First-principles data

Within HISS, technetium substituting for hafnium in monoclinic HfO₂ (net spin 1 μB at charge -4 and 0 μB at charge -5) (remark: one charge is never the lowest (negative U); this method missed its lab check) is found to have a transition level above valence band (-4/-5) of 5.95 eV and a transition level below conduction band (-4/-5) of 0.63 eV.